Calculated properties

Task: estimate the CCSD(T)//ωB97X-D3(BJ) result for the gas-phase ion-pair formation e⁻ + BF3(NCMe) → BF2(NCMe)⁺ + F⁻ + e⁻ (NCMe: acetonitrile) (remark: not checked against measurements).
Answer: thermodynamic threshold energy at 0 K 9.04 eV